crystal; symmetry; functional; result
KLaRu4P4; P4/mmm; r²SCAN; "logarithmic mean energy of the phonons that couple in r2SCAN 14.9 meV; product of λ and the phonons' mean square energy in r2SCAN 188 meV²"
LiICl2; R-3m; r2SCAN+rVV10; "density 3.22 g/cm³; energy above competing phases 73 meV/atom; cohesive energy 2.54 eV/atom"
ScZr; C2/m, monoclinic; PBEsol, Reuss's bound at 300 K; Reuss bulk modulus at 300 K by PBEsol 76 GPa
LiBiOBr2; P4/nmm, tetragonal; HSE; calculated least direct gap 3.33 eV